Computed values

Calculations on the (10-14) surface of Fe4Co3 (R-3m) with DFT (r2SCAN) yield a work function φ of 4.13 eV.

With DFT (r2SCAN), we obtain for the (201) surface of Nb2V2C3 (C2/m) a work function φ of 3.71 eV.

With DFT (PBEsol), we obtain for the La2In (21-30) surface (P63/mmc) a work function φ of 3.19 eV.

Calculations on the CrAl3 (110) surface (Pm-3m) with DFT (r2SCAN) yield a work function φ of 4.41 eV.

With DFT (r2SCAN), we obtain for the LaRhIn5 (102) surface (P4/mmm) a work function φ of 3.88 eV.

With DFT (r2SCAN), we obtain for the (221) surface of Hf8C3N2 (C2/m) a work function φ of 3.58 eV.

Calculations on the Y3Bi2Te (110) surface (I4/mmm) with DFT (r2SCAN) yield a work function φ of 3.28 eV.

Calculations on the KAu3Cd2 (201) surface (Cmcm) with DFT (r2SCAN) yield a work function φ of 3.82 eV.

With DFT (r2SCAN), we obtain for the NbMn2 (10-12) surface (P63/mmc) a work function φ of 3.91 eV.

With DFT (r2SCAN), we obtain for the Sc5As2 (20-1) surface (C2/c) a work function φ of 3.39 eV.

Calculations on the (1-22) surface of V5C2 (P-1) with DFT (r2SCAN) yield a work function φ of 3.43 eV.

With DFT (r2SCAN), we obtain for the Rh2Ag (01-12) surface (P-3m1) a work function φ of 4.59 eV.

Calculations on the Fe2Pt3Al (132) surface (Cmmm) with DFT (r2SCAN) yield a work function φ of 4.92 eV.

Calculations on the LaMg4Ag2 (701) surface (P42/mnm) with DFT (r2SCAN) yield a work function φ of 3.35 eV.

Calculations on the V4MoMn (103) surface (P4/mmm) with DFT (r2SCAN) yield a work function φ of 4.62 eV.

Calculations on the La2Cu2Sn (061) surface (Cmmm) with DFT (r2SCAN) yield a work function φ of 3.17 eV.

With r2SCAN+rVV10, we obtain for the Th2Rh2Hg (211) surface (P4/mbm) a work function φ of 3.38 eV.

With r2SCAN+rVV10, we obtain for the Sr2SnBi2 (011) surface (Immm) a work function φ of 3.71 eV.

With DFT (r2SCAN), we obtain for the (100) surface of rock-salt ThN (Fm-3m) a work function φ of 2.23 eV. Experimentally, ThN (Fm-3m) has a work function of 3.1 eV.

Calculations on the (10-10) surface of BaNbS3 (P63/mmc) with DFT (r2SCAN) yield a work function φ of 3.35 eV.

Calculations on the (101) surface of CuV2Te4 (C2/m) with DFT (r2SCAN) yield a work function φ of 5.16 eV.

Calculations on the (101) surface of layered perovskite Sr2MoO4 (I4/mmm) with DFT (r2SCAN) yield a work function φ of 2.60 eV.

Calculations on the (10-10) surface of ErNi3Al9 (R32) (no spin) with DFT (r2SCAN) yield a work function φ of 4.44 eV.

With DFT (r2SCAN), we obtain for the NiPt2 (013) surface (Pnma) a work function φ of 5.21 eV.

Calculations on the Mo7Tc (211) surface (P4/mmm) with DFT (r2SCAN) yield a work function φ of 3.96 eV.

With DFT (r2SCAN), we obtain for the Mn4FeAl5 (110) surface (P4/mmm) a work function φ of 4.53 eV.

With DFT (r2SCAN), we obtain for the Y2N (10-14) surface (R-3m) a work function φ of 2.75 eV.

With DFT (r2SCAN), we obtain for the Pt3Si4 (20-1) surface (C2/m) a work function φ of 4.92 eV.

Calculations on the SrOsSi (001) surface (P4/nmm) with r2SCAN+rVV10 yield a work function φ of 2.60 eV.

With DFT (r2SCAN), we obtain for the MnGaGe (100) surface (P4/nmm) a work function φ of 4.21 eV.

Calculations on the CaCuCd2 (130) surface (Cmcm) with DFT (r2SCAN) yield a work function φ of 3.60 eV.

Calculations on the (112) surface of Ce11O20 (P-1) with DFT (r2SCAN) yield a work function φ of 3.70 eV.